DFT results

With TASK, we obtain for N_O point defect close to the interface of amorphous HfO₂ on amorphous In₂O₃ (5.5 Å into the amorphous In2O3 from interface 1) (remark: one site in one model; shallow levels aren't counted; includes a wider rearrangement of the stack; a lower state of another sort isn't counted) a stable charge state at the a-In₂O₃ VBM of 7 e and a most stable charge state when EF lies at the CBM of a-In₂O₃ of 4 e.